PaCl4 (001) (I4_1/amd), 9.4 Å thick film; HSE06 hybrid DFT; ionization energy 6.0 eV
Ca3PtPd2Ni6 (C2/m), Au-on-Ni substitution, 1-in-18 replacement; PET-OMat-S (machine-learned potential); substitution energy -0.6 eV
WMo2Se2Te4 (P-6m2), vanadium-on-W substitution, 1-in-4 replacement; MACE-MPA-0 (machine-learned potential) (remark: doubtful: it includes the strain energy of another functional's geometry); substitution energy -0.3 eV
Ga2AlP3 (Cc); DFT (PBEsol); volume 20 Å³ per atom
ZrSeTe (P2_1/m); r2SCAN meta-GGA; density of states within about 0.2 eV of the Fermi level 0.083 states/eV per atom
Zr3GeO8 (I-42m), Sn substituting for Zr (8-fold site), 1 in 12; r2SCAN+SOC; calculated widest gap near the Fermi level 3.869 eV; calculated gap between filled and empty levels 3.869 eV
KCd2Zn2As3 (R-3m), P-on-As substitution (4-fold site), 1-in-12 replacement; r2SCAN meta-GGA; lattice constant a 4.219 Å; lattice constant c 37.75 Å; mean distance from the doped site to its 4 nearest neighbours 2.444 Å; change in volume per atom -0.697 %
ZrTiSnS6 (P3m1), neutral Sn self-interstitial, supercell size: 36 atoms, reference: pure elements; HSE06+D3(BJ) (remark: doubtful: it includes the strain energy of another functional's geometry); formation energy 0.9 eV